Calculated properties

With DFT (r2SCAN), we obtain for AsP4Th5 (space group Immm, No. 71) a modulus of rigidity (G) of 56 GPa and a tensile modulus of 144 GPa. Calculations on Mg2N4SiSn (space group I-42m, No. 121) with r²SCAN+rVV10 yield a modulus of rigidity (G) of 86 GPa and a tensile modulus of 220 GPa. Calculations on Co6MoTa (space group P-6m2, No. 187) with DFT (r2SCAN) yield a modulus of rigidity (G) of 110 GPa and a tensile modulus of 284 GPa. Calculations on OsAl (space group Pm-3m) with DFT (r2SCAN) yield a modulus of rigidity (G) of 134 GPa and a tensile modulus of 343 GPa. Calculations on GeNi8Si2 (space group Immm, No. 71) with DFT (r2SCAN) yield a modulus of rigidity (G) of 85 GPa and a tensile modulus of 224 GPa. Calculations on NbRh (space group P4/mmm, No. 123) with DFT (r2SCAN) yield a modulus of rigidity (G) of 81 GPa and a tensile modulus of 217 GPa. Calculations on Li2Sr2Nb3O10 (space group I4/mmm) with DFT (r2SCAN) yield a modulus of rigidity (G) of 78 GPa and a tensile modulus of 195 GPa. With DFT (r2SCAN), we obtain for CSiV2 (space group P63/mmc, No. 194) a modulus of rigidity (G) of 132 GPa and a tensile modulus of 330 GPa. Calculations on chalcopyrite MgP2Si with DFT (LDA) yield a modulus of rigidity (G) of 33 GPa and a tensile modulus of 87 GPa. With DFT (r2SCAN), we obtain for AsNbNi (space group Pnma, No. 62) a modulus of rigidity (G) of 79 GPa and a tensile modulus of 209 GPa. With DFT (r2SCAN), we obtain for AlCoMn2 (space group F-43m, No. 216) a modulus of rigidity (G) of 93 GPa and a tensile modulus of 215 GPa. With DFT (r2SCAN), we obtain for In5Mg7 (space group P4/mmm, No. 123) a modulus of rigidity (G) of 20 GPa and a tensile modulus of 53 GPa. With DFT (r2SCAN), we obtain for Ti5Sb (space group C2/m) a modulus of rigidity (G) of 48 GPa and a tensile modulus of 126 GPa. Calculations on C6HfNb5 (space group C2/m, No. 12) with DFT (r2SCAN) yield a modulus of rigidity (G) of 211 GPa and a tensile modulus of 513 GPa. Calculations on C4WZr4 (space group I4/m, No. 87) with DFT (r2SCAN) yield a modulus of rigidity (G) of 144 GPa and a tensile modulus of 352 GPa. Calculations on Al6Fe (space group Cmcm, No. 63) with DFT (r2SCAN) yield a modulus of rigidity (G) of 67 GPa and a tensile modulus of 170 GPa.